DFT results

A neutral Y-site vacancy in Mg3Y3Pt2Cu in P31m (periodic cell with 27 atoms) was studied in DFT-HSE06, where its DOS within ~0.4 eV of E_F equals 0.547 states/eV per atom.
A Mn dopant on a Cr site in HfWCr4 in F-43m (1/16 substitution) was studied in BLYP, where its DOS within ~0.4 eV of E_F equals 1.165 states/eV per atom.
A neutral Pt-site vacancy in Zr2VPt in P4/mmm (periodic cell with 32 atoms) was studied in r2SCAN+rVV10, where its DOS within ~0.4 eV of E_F equals 0.735 states/eV per atom, its spin polarization ratio near the Fermi energy equals -39.21 %, its total spin moment m_s of the cell equals 13.26 μ_B and its maximum site-projected spin moment equals 2.011 μ_B.
Sr2Pt4Zn3In in P-4m2 was studied in OFR2, where its DOS within ~0.4 eV of E_F equals 0.346 states/eV per atom.
Within DFT-r2SCAN, YSc2Rh3 in P4/mmm is found to have a DOS within ~0.4 eV of E_F of 0.416 states/eV per atom.
Within DFT-r2SCAN, HfZrMoGe2 in Cmmm is found to have a DOS within ~0.4 eV of E_F of 0.324 states/eV per atom and a ΔE_mix vs. P4/mbm Hf2MoGe2 and P4/mbm Zr2MoGe2 of 0.273 meV atom⁻¹.
Within rev-vdW-DF2, TiTaC in P3m1 is found to have a DOS within ~0.4 eV of E_F of 0.750 states/eV per atom.
Within DFT-r2SCAN, CdZn2P2 in C2/m is found to have a DOS within ~0.4 eV of E_F of 0.102 states/eV per atom.
Within DFT-r2SCAN, an As dopant on a Ge site (5-fold site) in Y2CoNi4Ge3 in P-4m2 (1/9 substitution) is found to have a DOS within ~0.4 eV of E_F of 0.625 states/eV per atom, a spin polarization ratio near the Fermi energy of -16.18 % and a maximum site-projected spin moment of 1.985 μ_B.
A Rh dopant on a Co site in Hf3Co in Cmcm (25% Rh substitution) was studied in DFT-PBEsol, where its DOS within ~0.4 eV of E_F equals 1.133 states/eV per atom.
A neutral Ir-site vacancy (site 3 of 3) in Ca2Ir4ZnP3 in P-4m2 (periodic cell with 30 atoms) was studied in SG4, where its DOS within ~0.4 eV of E_F equals 0.367 states/eV per atom.
Within DFT-PBEsol, Al3InCu2 in Fmm2 is found to have a DOS within ~0.4 eV of E_F of 0.346 states/eV per atom and a ΔE_mix vs. I4/mcm Al2Cu and I4/mcm In2Cu of 51.52 meV atom⁻¹.
A neutral Ta-site vacancy in TaCo2Al5 in I4/mmm (periodic cell with 40 atoms) was studied in DFT-HSE06, where its DOS within ~0.4 eV of E_F equals 0.178 states/eV per atom.
orthorhombic platinum silicide in Pnma was studied in rVV10, where its DOS within ~0.4 eV of E_F equals 0.257 states/eV per atom.
Hf2TiGe2 in P4/mbm was studied in DFT-PBEsol, where its DOS within ~0.4 eV of E_F equals 0.775 states/eV per atom, its polycrystalline shear modulus in the Voigt-Reuss-Hill approximation equals 94.35 GPa, its isotropic Young's modulus in the Voigt–Reuss–Hill (VRH) scheme equals 232.8 GPa, its elastic constant C11 equals 267.1 GPa, its elastic constant C12 equals 77.26 GPa and its elastic constant C13 equals 99.56 GPa.
A Nb dopant on a Ta site in MgTaRh2 in P4/mmm (1/8 substitution) was studied in DFT-PBEsol, where its DOS within ~0.4 eV of E_F equals 0.619 states/eV per atom.
Within rev-vdW-DF2, AgPd3Zn2Si4 in C2 is found to have a DOS within ~0.4 eV of E_F of 0.281 states/eV per atom.
Within r2SCAN+D3(BJ), NbTaMo7 in Fmm2 is found to have a DOS within ~0.4 eV of E_F of 0.493 states/eV per atom and a ΔE_mix vs. I4/mmm NbMo8 and I4/mmm NbTa8 of -47.24 meV atom⁻¹.
Within SCAN, U4B3C5 in Pmm2 is found to have a DOS within ~0.4 eV of E_F of 1.121 states/eV per atom.
Within HSEsol, yttrium monocarbide in C2/m is found to have a DOS within ~0.4 eV of E_F of 0.441 states/eV per atom.
A neutral Si-site vacancy (site 4 of 11) in Ge4Si11C in Cm (periodic cell with 32 atoms) was studied in DFT-r2SCAN, where its DOS within ~0.4 eV of E_F equals 0.145 states/eV per atom.
Within DFT-r2SCAN, a neutral Fe-site vacancy in Fe2Co5Si in Pbam (periodic cell with 32 atoms) is found to have a DOS within ~0.4 eV of E_F of 0.642 states/eV per atom, a spin polarization ratio near the Fermi energy of -46.88 %, a total spin moment m_s of the cell of 51.14 μ_B and a maximum site-projected spin moment of 3.029 μ_B.
Within DFT (LDA), an Au dopant on an Ag site in Zr2AgSe4 in I41/amd (1/4 substitution) is found to have a DOS within ~0.4 eV of E_F of 0.451 states/eV per atom.
Within DFT (LDA), the neutral C interstitial in Ba2Au3Si in Pmm2 (periodic cell with 24 atoms) is found to have a DOS within ~0.4 eV of E_F of 0.493 states/eV per atom.